DFT results

Task: estimate the LDA result for a (11$\bar{2}$0) slab of trigonal Hf$_{2}$ZrC$_{2}$N (P3m1, no. 156) (4.9 Å film).
Answer: calculated energy band gap 0.00 eV

Task: estimate the r²SCAN result for cubic Cr$_{4}$AgZnS$_{8}$ (F$\bar{4}$3m, no. 216).
Answer: D(E) averaged from about 0.4 eV below to about 0.4 eV above E$_{F}$ 0.298 states/eV per atom, spin polarisation in the vicinity of the Fermi level 72.55 % and largest atomic spin magnetic moment 2.778 μ_B

Q: What does r²SCAN+D3(BJ) give for a sheet of Na2H6PtO6 (P-3) (2 layers)?
A: The calculated energy band gap is 3.35 eV.

Q: What does r²SCAN+D3(BJ)-ATM give for a (1 1 0) slab of tetragonal Zr$_{4}$AgZn (P4/mmm, no. 123) (4.6 Å film)?
A: The work function φ is 3.99 eV.

Q: What does PET-OMat-S+D3(BJ) (machine-learned potential) give for triclinic AuAsS$_{4}$ (P$\bar{1}$, no. 2)?
A: The K$_{0}$ is 18 GPa.

Q: What does PBEsol give for tetragonal YScN$_{2}$ (I4$_{1}$/amd, no. 141)?
A: The K$_{0}$ is 188 GPa.

Task: estimate the r²SCAN result for Ru2IrSi3 (P4/mmm).
Answer: volume per atom 12.7 Å³ per atom

Task: estimate the HSE06 result for InGaB2As4 (Cm).
Answer: calculated energy band gap 0.88 eV